Calculated properties

compound, symmetry, case, theory, remark, γ_surf [J m-2]
Na6CdGe2, C2/m, "(010) facet, 5.2 Å film", HSE, doubtful: it includes the strain energy of another functional's geometry, 0.32
Cs3AgF4, Immm, "(100) surface, 10.1 Å film", SevenNet-0 (machine-learned potential), -, 0.25
Zr4TaC4, I4/m, "(100) facet, 10.9 Å film", HSE, doubtful: it includes the strain energy of another functional's geometry, 2.42
Ta4MoCr, P4/mmm, "(110) surface, 4.5 Å film", HSE03, doubtful: it includes the strain energy of another functional's geometry, 2.82